compound  case  functional  remark  log10 of net reaction events per site per second at 150 °C, disregarding competing reactions  log10 of net reaction events per site per second at 250 °C, disregarding competing reactions  log10 of net reaction events per site per second at 350 °C, disregarding competing reactions
bare tungsten(110)  reaction Hf(OtBu)4 → C16H35HfO4* + H* (by C-H scission; Hf(OtBu)4 = tetrakis(tert-butoxo)hafnium) at a full inhibitor layer of butanethiol (bound by BuSH → C4H9S* + ½ H2; 6.1 per nm²), 1.48 nm² periodic slab, gas held at 10 Pa  transition-state theory on r2SCAN+rVV10  not checked against measurements; from a constrained structure, not a true saddle; the final products' energy is unknown; with estimated vibrations  -73.6  -61.0  -52.3